We ran DFT-r2SCAN on Ca3ScIn4 (space group P4/mmm) and found that its R(450 nm) is 55 %, its R(550 nm) is 59 %, its R(633 nm) is 59 % and its R(650 nm) is 59 %. When CaSn2Sb2 (space group R-3m) is calculated with r2SCAN+rVV10, the R(450 nm) is 62 %, the R(550 nm) is 55 %, the R(633 nm) is 52 % and the R(650 nm) is 52 %. When Ti2CoB2 (space group Cmmm) is calculated with DFT-r2SCAN, the R(450 nm) is 53 %, the R(550 nm) is 49 %, the R(633 nm) is 47 % and the R(650 nm) is 47 %. We ran DFT-r2SCAN on LaZn2Sn2 (space group I4/mmm) and found that its R(450 nm) is 58 %, its R(550 nm) is 57 %, its R(633 nm) is 56 % and its R(650 nm) is 57 %. We ran r2SCAN+rVV10 on LaTh4Se5 (space group C2/m) and found that its R(450 nm) is 21 %, its R(550 nm) is 58 %, its R(633 nm) is 73 % and its R(650 nm) is 75 %. When Y2PdGe3 (space group Pmm2) is calculated with DFT-r2SCAN, the R(450 nm) is 49 %, the R(550 nm) is 50 %, the R(633 nm) is 53 % and the R(650 nm) is 54 %. We ran DFT-r2SCAN on YbCu2 (space group Imma) and found that its R(450 nm) is 58 %, its R(550 nm) is 63 %, its R(633 nm) is 63 % and its R(650 nm) is 64 %. When RhIrGa2 (space group P4/mmm) is calculated with DFT-r2SCAN, the R(450 nm) is 47 %, the R(550 nm) is 46 %, the R(633 nm) is 47 % and the R(650 nm) is 47 %. When La6As3Te2Se (space group C2/m) is calculated with r2SCAN+rVV10, the R(450 nm) is 28 %, the R(550 nm) is 27 %, the R(633 nm) is 20 % and the R(650 nm) is 18 %. When YbPt4Hg (space group F-43m) is calculated with DFT-r2SCAN, the R(450 nm) is 53 %, the R(550 nm) is 56 %, the R(633 nm) is 52 % and the R(650 nm) is 52 %. When Ti2Nb5Rh (space group Pbam) is calculated with DFT-r2SCAN, the R(450 nm) is 55 %, the R(550 nm) is 60 %, the R(633 nm) is 64 % and the R(650 nm) is 65 %. We ran DFT-r2SCAN on CrNi2Ir (space group I-4m2) and found that its R(450 nm) is 61 %, its R(550 nm) is 65 %, its R(633 nm) is 65 % and its R(650 nm) is 65 %. When Pd2Pt6Al (space group P42/mnm) is calculated with DFT-r2SCAN, the R(450 nm) is 63 %, the R(550 nm) is 70 %, the R(633 nm) is 73 % and the R(650 nm) is 73 %. When Zr2Au2Zn15 (space group R-3m) is calculated with DFT-r2SCAN, the R(450 nm) is 51 %, the R(550 nm) is 49 %, the R(633 nm) is 52 % and the R(650 nm) is 54 %. We ran DFT-r2SCAN on D019 MoRh3 (space group P63/mmc) and found that its R(450 nm) is 73 %, its R(550 nm) is 68 %, its R(633 nm) is 67 % and its R(650 nm) is 67 %. When NiAu5Ga4 (space group C2/m) is calculated with DFT-r2SCAN, the R(450 nm) is 60 %, the R(550 nm) is 63 %, the R(633 nm) is 67 % and the R(650 nm) is 68 %. When HoCoIn5 (space group P4/mmm) is calculated with DFT-r2SCAN, the R(450 nm) is 62 %, the R(550 nm) is 66 %, the R(633 nm) is 59 % and the R(650 nm) is 58 %. We ran DFT-r2SCAN on Sr3Pt7B2 (space group R-3m) and found that its R(450 nm) is 49 %, its R(550 nm) is 55 %, its R(633 nm) is 61 % and its R(650 nm) is 62 %. When SrInSi (space group C2/m) is calculated with DFT-r2SCAN, the R(450 nm) is 41 %, the R(550 nm) is 43 %, the R(633 nm) is 47 % and the R(650 nm) is 49 %. We ran DFT-r2SCAN on Ag3Au12In (space group P-6m2) and found that its R(450 nm) is 53 %, its R(550 nm) is 74 %, its R(633 nm) is 85 % and its R(650 nm) is 86 %. We ran DFT-r2SCAN on RhIr2Pt (space group Pmm2) and found that its R(450 nm) is 76 %, its R(550 nm) is 77 %, its R(633 nm) is 79 % and its R(650 nm) is 80 %. We ran DFT-r2SCAN on LaRh2B2C (space group I4/mmm) and found that its R(450 nm) is 50 %, its R(550 nm) is 49 %, its R(633 nm) is 48 % and its R(650 nm) is 48 %. When ZrAs2Se (space group P4mm) is calculated with r2SCAN+rVV10, the R(450 nm) is 45 %, the R(550 nm) is 42 %, the R(633 nm) is 52 % and the R(650 nm) is 52 %. When AcIrZn (space group P63/mmc) is calculated with DFT-r2SCAN, the R(450 nm) is 53 %, the R(550 nm) is 59 %, the R(633 nm) is 57 % and the R(650 nm) is 57 %.